[HSE06] ordered AlAs0.2Sb0.8 [No. 160], at 1.5 GPa: relative volume change = -2.394 %
[HSE06+D3] As2Se3 [P-3m1], at 4 GPa: relative volume change = -8.497 %
[r2SCAN] Sc2RuIn [No. 123], at 3 GPa: relative volume change = -2.803 %
[r2SCAN] SrCaSb [No. 139], at 4 GPa: relative volume change = -9.009 %
[r2SCAN+D3(BJ)] Sb2S2Se [No. 166], at 1.5 GPa: relative volume change = -3.759 %
[HSE06] MgIn2SnAs4 [No. 121], at 2 GPa: relative volume change = -3.282 %
[r2SCAN] Rb2PdF5 [No. 123], at 2.5 GPa: relative volume change = -8.924 %
[r2SCAN+rVV10] TiMnTe4 [No. 164], at 1 GPa: relative volume change = -3.141 %
[r2SCAN] MgGa2SiN4 [No. 121], at 6 GPa: relative volume change = -2.874 %
[r2SCAN+D3(BJ)] Ti3Sn2S5Se5 [No. 156], at 6 GPa: relative volume change = -11.36 %
[r2SCAN] ordered In0.2Al0.8P0.6As0.4 [No. 160], at 1.5 GPa: relative volume change = -1.798 %
[r2SCAN] CdSiN2 [No. 122], at 2 GPa: relative volume change = -1.007 %
[r2SCAN] GaAlBP3 [No. 156], at 8 GPa: relative volume change = -6.675 %
[r2SCAN] ordered Ga0.5Al0.5N [No. 166], at 3 GPa: relative volume change = -1.123 %
[r2SCAN] Sn2GeSTe2 [No. 156], at 2 GPa: relative volume change = -5.618 %
[PBEsol] GdCuO2 [No. 194], at 4.5 GPa: relative volume change = -3.435 %
[r2SCAN] rhombohedral germanium monotelluride, at 1.5 GPa: relative volume change = -4.336 %
[r2SCAN] RhPdZnAl [No. 99], at 12 GPa: relative volume change = -5.537 %
[r2SCAN+D3(BJ)] CuAlTe2 [Pm], at 0.5 GPa: relative volume change = -2.121 %
[r2SCAN] In2GaN3 [No. 164], at 5 GPa: relative volume change = -2.332 %
[r2SCAN] BaCrNiAs2 [No. 119], at 16 GPa: relative volume change = -15.52 %
[r2SCAN] NiCuIn4 [No. 123], at 3 GPa: relative volume change = -3.279 %
[r2SCAN+D3(BJ)] orthorhombic silicon diselenide [No. 72], at 0.5 GPa: relative volume change = -3.608 %
[r2SCAN] α-MgH2 [P42/mnm], at 4.5 GPa: relative volume change = -7.188 %
[r2SCAN] Sc4Au3In [R-3m], at 1.5 GPa: relative volume change = -1.395 %
[r2SCAN] GaAl2P3 [No. 156], at 2 GPa: relative volume change = -2.104 %
[r2SCAN] C40 CrSi2 [P6222], at 15 GPa: relative volume change = -5.808 %
[r2SCAN] ScSnTe [No. 129], at 2 GPa: relative volume change = -2.968 %
[r2SCAN] Ga2AlN3 [No. 119], at 10 GPa: relative volume change = -4.412 %
[r2SCAN] Mo2Cr3Fe [No. 166], at 4 GPa: relative volume change = -1.371 %
[HSE06] AgTaCl6 [No. 148], at 1 GPa: relative volume change = -6.561 %
[HSE06] LaYCN2O2 [P3m1], at 15 GPa: relative volume change = -9.865 %